DFT results

Formula  Symmetry  Method  Remark  Mixing energy relative to CsCl and CsI in the Pm3̄m structure [meV/atom]
ordered CsI₀.₇₅Cl₀.₂₅  No. 229  LAK  doubtful: it includes the strain energy of another functional's geometry  37.25